Computed values

With r2SCAN, we obtain for a Ga atom (neighbours O at 1.78, 1.79 and 1.82 Å; H at 1.71 Å; nearest metal In at 3.14 Å; 1.71 Å from the defect) at an O vacancy holding one H (charge +1; as H on metal; the missing O was bonded to 3 In and 1 Ga; nearest metals In at 2.0 Å, Ga at 2.0 Å, In at 2.7 Å, In at 3.3 Å and Ga at 3.6 Å) in amorphous oxide with a metal composition of In:Ga:Zn = 2:1:1 (remark: not checked against measurements; a learned potential made the glass; without the cell's charged background, about 0.2 eV higher per unit of positive charge; with the core hole its sign may differ) a Ga 1s binding energy shift in the initial-state approximation, relative to the Ga mean in the pristine film of 0.06 eV and a change in the atom's initial-state Ga 1s binding energy on introducing the defect of 0.28 eV.

With HSE06 ΔSCF on r2SCAN geometries, we obtain for an O atom (of a hydroxyl; neighbours Zn at 1.98 Å (which has 4 O), In at 2.32 Å (6 O), In at 2.37 Å (7 O); H at 0.990 Å; 0.99 Å from the defect) at interstitial H (charge -1; as a hydroxyl; nearest metals In at 2.6 Å, Zn at 2.6 Å, Ga at 2.7 Å, In at 2.7 Å and In at 2.7 Å) in amorphous form of InGaZnO4 (remark: a learned potential made the glass; metals trap two of the electrons, and in HSE06 such forms are almost never as stable as charge +1; without the cell's charged background, about 0.2 eV higher per unit of positive charge) a ΔBE(O 1s) relative to the O mean in the defect-free film of -0.04 eV.

With optB88-vdW//rev-vdW-DF2, we obtain for the reaction CH2CHCO* → CHCHCO* + H* on Rh(111) (remark: not checked against measurements) a reaction energy E_rxn, non-interacting separate adsorbates of 0.09 eV.

Calculations on the aqueous equilibrium [TaO(OH)3(H2O)2] + C4H6O6 ⇌ [Ta(C4H4O6)(OH)3(H2O)] + 2 H2O (ligand, in any protonation state: L-tartrate) with PBE0-D3(BJ)/SMD//B3LYP-D4 with 12 explicit outer waters (remark: not checked against measurements, and ωB97M-V/SMD's mean absolute error on binding constants is 1.8 log units) yield a log10 equilibrium constant (25 °C) of 7.8.